DFT results

r2SCAN+rVV10 predicts that Be3Ge2SiAs6 (space group Fdd2, no. 43) has a bulk modulus K of 81 GPa.
r2SCAN meta-GGA gives EuB2O4 (space group P21/c, no. 14) a bulk modulus K of 120 GPa.